Within r2SCAN+U shifted to the HSE06 gap, MgTi8O16 (P1) is found to have a zero-frequency electronic refractive index of 2.57, an optical permittivity ε_opt of 6.59, a RI at 589 nm of 1.93, an optical birefringence (λ → ∞) of 0.223, an optical birefringence at 589 nm of 0.479 and a direct absorption edge (α = 1 μm⁻¹) of 1.18 eV. CsNaAgF6 (C2) was studied in r2SCAN shifted to the HSE06 gap, where its zero-frequency electronic refractive index equals 1.63, its optical permittivity ε_opt equals 2.64, its RI at 589 nm equals 1.73, its optical birefringence (λ → ∞) equals 0.051, its optical birefringence at 589 nm equals 0.112 and its direct absorption edge (α = 1 μm⁻¹) equals 2.24 eV. Within r2SCAN shifted to the HSE06 gap, K4Zn3SnF12 (Im-3m, No. 229) is found to have a zero-frequency electronic refractive index of 1.58, an optical permittivity ε_opt of 2.49, a RI at 589 nm of 1.61, a V-number of 29, a direct absorption edge (α = 1 μm⁻¹) of 4.96 eV and a calculated absorption threshold measured from the band-gap energy of 0.43 eV. Within r2SCAN shifted to the HSE06 gap, CuF3 (R-3c, No. 167) is found to have a zero-frequency electronic refractive index of 2.01, an optical permittivity ε_opt of 4.06, a RI at 589 nm of 2.15, an optical birefringence (λ → ∞) of 0.044, an optical birefringence at 589 nm of 0.056 and a V-number of 9.1.